Calculated properties

Crystal & System & Functional & Remark & Result \\
\hline
bare (110) face of tungsten & H2 adsorbed on a full inhibitor layer of 1,3-dimethylimidazol-2-ylidene (bound by IMe → C5H7N2* + ½ H2; 3.4 per nm²), lateral cell area 1.48 nm², under 10 Pa of gas & transition-state theory on rev-vdW-DF2//r2SCAN+rVV10 & r2SCAN+rVV10 missed its lab check on layers' densities and losses & log10(equilibrium coverage) of the molecularly adsorbed species at 250 °C, as a fraction of sites and with reactions neglected -7.4 \\
hydroxylated rutile SnO$_{2}$(110) carrying 4.7 terminal OH per nm² and 4.7 bridging OH per nm² & MoCl5 adsorbed on a full inhibitor layer of (dimethylamino)trimethylsilane (bound by SiMe3(NMe2) + H* → SiC3H9* + C2H7N; 2.3 per nm²), lateral cell area 1.29 nm², under 10 Pa of gas & transition-state theory on optB88-vdW//r2SCAN+rVV10 & not checked against measurements; sensitive to the slab's thickness; with estimated vibrations & log10(equilibrium coverage) of the molecularly adsorbed species at 400 °C, as a fraction of sites and with reactions neglected -9.8 \\
amorphous Si3N4 with 4.3 NH2 and 4.3 NH per nm² & tetrakis(dimethylamido)hafnium adsorbed on a full inhibitor layer of (3-aminopropyl)triethoxysilane (bound by APTES → SiC9H22NO3* + H*; 1.7 per nm²), less one molecule per cell,, 1.16 nm² cell, gas at 10 Pa & transition-state theory on ωB97M-V//r2SCAN+rVV10 & not checked against measurements; one patch of a glass that a learned potential made; the slab has a lower form; with estimated vibrations & log10(equilibrium coverage) of the molecularly adsorbed species at 250 °C, as a fraction of sites and with reactions neglected -9.0 \\
amorphous SiO$_{2}$ after drying, with exposed, strained Si and a free OH coverage of 1.4 per nm² & tricarbonyl(trimethylenemethane)ruthenium adsorbed on a full inhibitor layer of (dimethylamino)trimethylsilane (bound by SiMe3(NMe2) → SiC3H9* + C2H6N*; 0.7 per nm²), lateral cell area 1.45 nm², under 10 Pa of gas & transition-state theory on r2SCAN+rVV10 & not checked against measurements; one patch of a glass that a learned potential made; the slab has a lower form; with estimated vibrations & log10(equilibrium coverage) of the molecularly adsorbed species at 250 °C, as a fraction of sites and with reactions neglected -7.3 \\
bare (100) face of copper & MoCl5 adsorbed on a full inhibitor layer of aniline (bound by aniline → C6H6N* + ½ H2; 3.9 per nm²), lateral cell area 1.01 nm², under 10 Pa of gas & transition-state theory on optB88-vdW//r2SCAN+rVV10 & not checked against measurements; it binds more strongly between the inhibitors; rates may be too high at low temperature; the adsorbed precursor is ionized, so this holds only at about one per cell; with estimated vibrations & log10(equilibrium coverage) of the molecularly adsorbed species at 400 °C, as a fraction of sites and with reactions neglected -4.5 \\
bare TiN(100) surface & H2 adsorbed on a full inhibitor layer of methanethiol (bound by MeSH → CH3S* + ½ H2; 6.2 per nm²), lateral cell area 1.78 nm², under 10 Pa of gas & transition-state theory on rev-vdW-DF2//r2SCAN+rVV10 & r2SCAN+rVV10 missed its lab check on layers' densities and losses & log10(equilibrium coverage) of the molecularly adsorbed species at 250 °C, as a fraction of sites and with reactions neglected -10.3 \\
amorphous HfO2 with 6.7 OH per nm² & (cyclopentadienyl)tris(dimethylamido)hafnium adsorbed on a full inhibitor layer of 1-octanethiol (bound by OctSH + OH* → C8H17S* + H2O; 4.2 per nm²), 1.19 nm² cell, gas at 10 Pa & transition-state theory on rev-vdW-DF2//r2SCAN+rVV10 & not checked against measurements; one patch of a glass that a learned potential made; with estimated vibrations & log10(equilibrium coverage) of the molecularly adsorbed species at 250 °C, as a fraction of sites and with reactions neglected -10.0 \\
bare (0001) face of cobalt & H2 adsorbed on a full inhibitor layer of acetylacetone (enol) (bound by Hacac → C5H7O2* + ½ H2; 2.7 per nm²), lateral cell area 1.47 nm², under 10 Pa of gas & transition-state theory on optB88-vdW//r2SCAN+rVV10 & r2SCAN+rVV10 missed its lab check on layers' densities and losses & log10(equilibrium coverage) of the molecularly adsorbed species at 250 °C, as a fraction of sites and with reactions neglected -7.8 \\
bare (0001) face of ruthenium & tetrakis(dimethylamido)hafnium adsorbed on a full inhibitor layer of octylphosphonic acid (bound by OctPO3H2 → PC8H18O3* + ½ H2; 5.7 per nm²), lateral cell area 1.57 nm², under 10 Pa of gas & transition-state theory on optB88-vdW//r2SCAN+rVV10 & not checked against measurements; with estimated vibrations & log10(equilibrium coverage) of the molecularly adsorbed species at 250 °C, as a fraction of sites and with reactions neglected -8.4 \\
bare W$_{2}$N(001) (tetragonal, β-Mo$_{2}$N-type) & bis(ethylcyclopentadienyl)ruthenium adsorbed, lateral cell area 1.46 nm², under 10 Pa of gas & transition-state theory on rev-vdW-DF2//r2SCAN+rVV10 & not checked against measurements; crowded by its periodic images; its electronic state is in doubt; the adsorbed molecule has a nearly broken bond; the slab has a lower form & log10(equilibrium coverage) of the molecularly adsorbed species at 250 °C, as a fraction of sites and with reactions neglected 0.0 \\
amorphous WO3 with 4.1 OH per nm² (a model of tungsten's native oxide), carrying the product of MoO2(acac)2 → MoO2(acac)* + acac* & H2 adsorbed, lateral cell area 1.46 nm², under 10 Pa of gas & transition-state theory on rev-vdW-DF2//r2SCAN+rVV10 & not checked against measurements; one patch of a glass that a learned potential made; the precursor's own reaction is doubtful & log10(equilibrium coverage) of the molecularly adsorbed species at 250 °C, as a fraction of sites and with reactions neglected -7.6 \\
dimerized (100) face of Si$_{0.5}$Ge$_{0.5}$ (2×1 reconstruction, every dimer atom singly H-terminated) & MoF6 adsorbed, lateral cell area 1.22 nm², under 10 Pa of gas & transition-state theory on r2SCAN+rVV10 & not checked against measurements; an electron probably moves on adsorption; one random arrangement of the alloy & log10(equilibrium coverage) of the molecularly adsorbed species at 250 °C, as a fraction of sites and with reactions neglected -5.6 \\
bare Si-Co-Si-terminated CoSi$_{2}$(111) surface & MoO2Cl2 adsorbed on a full inhibitor layer of (dimethylamino)trimethylsilane (bound by SiMe3(NMe2) → SiC5H14N* + H*; 2.7 per nm²), less one molecule per cell,, lateral cell area 1.10 nm², under 10 Pa of gas & transition-state theory on optB88-vdW//r2SCAN+rVV10 & not checked against measurements; with estimated vibrations & log10(equilibrium coverage) of the molecularly adsorbed species at 400 °C, as a fraction of sites and with reactions neglected 0.0 \\
AlN(0001), with NH2 on three in four of the top Al atoms and NH3 on the rest, carrying the product of Mo(PhEt)2 → Mo(PhEt)* + PhEt & H2 adsorbed, lateral cell area 1.00 nm², under 10 Pa of gas & transition-state theory on HSE06-D3(BJ)//r2SCAN+rVV10 & not checked against measurements; its electronic state is in doubt; the polar slab has an unscreened field; the precursor's own reaction is doubtful & log10(equilibrium coverage) of the molecularly adsorbed species at 250 °C, as a fraction of sites and with reactions neglected -6.8 \\
wurtzite CoO(0001) with 5.7 bridging OH per nm² (a model of cobalt's native oxide), carrying the product of O-H* + Mo(NtBu)2(NMe2)2 → O-Mo(NtBu)2(NMe2)* + HNMe2 & H2 adsorbed, lateral cell area 1.40 nm², under 10 Pa of gas & transition-state theory on rev-vdW-DF2//r2SCAN+rVV10 & not checked against measurements; the reference surface relaxed to a lower form; this method nearly closes the oxide's gap & log10(equilibrium coverage) of the molecularly adsorbed species at 250 °C, as a fraction of sites and with reactions neglected -7.4 \\
Si(100)-(2×1) with two Cl per dimer, one on each dimer atom & tricarbonyl(trimethylenemethane)ruthenium adsorbed, lateral cell area 1.18 nm², under 10 Pa of gas & transition-state theory on optB88-vdW//r2SCAN+rVV10 & not checked against measurements & log10(equilibrium coverage) of the molecularly adsorbed species at 250 °C, as a fraction of sites and with reactions neglected -9.1 \\